First-principles data

Task: estimate the r²SCAN result for a C atom occupying a S lattice site complexed with a missing S atom in molybdenite (molybdenum disulfide) [P6<sub>3</sub>/mmc] (2H polytype, at the measured lattice, charge 0, C3v symmetry, local vibrational mode: the 2nd highest of 2).
Answer: isotope shift of the harmonic wavenumber (¹³C in place of ¹²C at the defect's C) -14.6 cm-1

Q: What does GGA-PBEsol give for the Σ3 (111)[1-10] symmetric tilt CSL boundary in CsCl-type RhAl with Al substituted by Ag (A = 0.61 nm² per solute) (remark: not checked against measurements; the fracture surfaces are metastable)?
A: The Rice-Wang change in the work of separation per solute atom (negative if embrittling) (solute at its most stable site on either fracture surface) is -0.25 eV.

Task: estimate the B3LYP-D4/C-PCM result for the first intermediate in the aqueous cleavage of the Ge-Ge bond of Ge(GeH3)(OH)2-GeH3 (a cluster model of germanium) by HF (6 further explicit waters, etchant at 1 mol/L, associative path; at this point: adduct).
Answer: Ge-Ge distance (bond to the leaving group) 2.439 Å, Ge-F distance (new bond) 2.115 Å and angle between the new bond and the bond to the leaving group 83 degrees

Task: estimate the HSE result for interstitial hydrogen near the interface between nitrided SiO<sub>2</sub> and 4H-SiC(11-20) (host a-SiO<sub>2</sub>, depth from interface 1: 2.3 Å, bonded neighbors: 1 N at q = +1, 1 Si at q = -1) (remark: one site in one model; its depth differs with its charge; this method missed its lab check).
Answer: effective correlation energy U (charge 0) -2.46 eV

Q: What does rev-vdW-DF2//r²SCAN+rVV10 give for the etch step (*Ge)2GeF2 + HCl(g) → (*Ge)GeClF2 + *GeH (HCl breaking the Ge-Ge back bond; once the site has reacted with 1 F2) on Ge(111) covered by 1 ML F (one per top Ge atom) (A = 1.25 nm² per surface cell) (remark: r2SCAN+rVV10 missed its lab check on barriers; an adsorbed atom starts beneath the surface; other bonds change too)?
A: The activation barrier (from the adsorbed state) is 0.85 eV, the transition-state energy (relative to the separated reactants) is 0.65 eV, the reverse barrier is 0.59 eV and the overall barrier (largest rise from any state to a later one) is 0.85 eV.

Task: estimate the HSE result for a Ge atom occupying an Al lattice site complexed with a Zr atom occupying an Al lattice site in α-alumina [R-3c] (ground-state structure at each charge state q) (remark: not checked against measurements).
Answer: change in formation energy at a hydrostatic volume change of -1.5% (charge -2, Fermi level at the valence band top) 723 meV, change in formation energy at a hydrostatic volume change of +1.5% (charge -2, Fermi level at the valence band top) -701 meV, change in formation energy at -2% biaxial strain in the (001) plane (charge -2, Fermi level at the valence band top) 1901 meV, change in formation energy at +2% biaxial strain in the (001) plane (charge -2, Fermi level at the valence band top) -2253 meV, change in formation energy at -1% strain under uniaxial stress along [100] (charge -2, Fermi level at the valence band top) 322 meV and change in formation energy at +1% strain under uniaxial stress along [100] (charge -2, Fermi level at the valence band top) -406 meV

Q: What does r²SCAN ΔSCF on r²SCAN+rVV10 geometries give for a C atom (bonded to H, O and C, and to O of the surface) of intact adsorbed butanal on ZrO<sub>2</sub>(-111) (monoclinic, hydroxylated, bridging OH at 4.5 nm⁻²) (θ = 0.75 nm⁻²) (remark: not checked against measurements; a bond of the surface opens)?
A: The core-level C 1s binding-energy shift (relative to C bonded to H, O and C in gaseous butanal) is -1.33 eV, the initial-state part of the C 1s shift (relative to C bonded to H, O and C in gaseous butanal) is 0.43 eV and the final-state (screening) part of the C 1s shift (relative to C bonded to H, O and C in gaseous butanal) is -1.76 eV.

Q: What does GGA-PBEsol give for perovskite-phase KTaO<sub>3</sub> with Na occupying 4 of the K sites in 8 formula units (one special quasirandom structure, stress-free) (remark: not checked against measurements)?
A: The energy relative to 0.5 perovskite KTaO3 + 0.5 perovskite NaTaO3 is 45.9 meV per formula unit.

Q: What does HSE give for indium on the silicon site near the interface of a-SiO<sub>2</sub> on a-InGaZnO<sub>4</sub> (0.2 Å from interface 1 in a-SiO<sub>2</sub>, coordinated by 4 O) (remark: one site in one model; a charge may be bound only by the small cell)?
A: The net spin moment (charge state +1) is 0.00 μB, the length of the In atom's shortest bond, to O (charge state +1) is 1.981 Å and the intrinsic atomic orbital (IAO) charge of the In atom (charge state +1) is 1.25 e.

Task: estimate the LAK on r²SCAN geometries result for an H atom (neighbours Zn at 1.61 Å (which has 3 O), Zn at 1.80 Å (3 O); nearest O at 2.65 and 2.66 Å) at an O vacancy holding one H (charge -1; as H on metal; the missing O was bonded to 2 In and 2 Zn; nearest metals Zn at 1.5 Å, In at 1.7 Å, Zn at 2.1 Å, In at 2.5 Å and In at 3.5 Å) in In-Ga-Zn oxide (amorphous, 2:1:3 metal atomic ratio) (remark: such values missed their lab check, which had only other elements; a learned potential made the glass; it may ionize in a larger cell; metals trap two of the electrons, and in HSE06 such forms are almost never as stable as charge +1).
Answer: quadrupole coupling C_Q of ²H 0.057 MHz and field-gradient asymmetry η 0.51

Task: estimate the HSE result for an O vacancy near the Al<sub>2</sub>O<sub>3</sub>/As-terminated GaAs(001) interface (1.8 Å into the amorphous Al<sub>2</sub>O<sub>3</sub> from interface 1, the upper (001) face of GaAs terminated in arsenic, at a site bonded to 3 aluminum atoms) (remark: one site in one model).
Answer: net spin moment (charge state -2) 0.00 μB and shortest distance across the vacancy, Al-Al (charge state -2) 2.63 Å

Task: estimate the r²SCAN+rVV10 with PBEsol's Born charges and ε∞ result for perovskite SrZrO3 with 1 Mg for Zr and 1 O vacancy in 8 formula units (lowest arrangement found, stress-free, space group P1, pseudocubic axes a ≤ b ≤ c, single domain at 0 K and fixed strain) (remark: this method missed its lab check).
Answer: lowest principal static permittivity 24.5, middle principal static permittivity 29.0 and highest principal static permittivity 33.8